Simulation summary

ordered W0.5Mo0.5SSe, two-dimensional crystal; revPBE; electron affinity 3.79 eV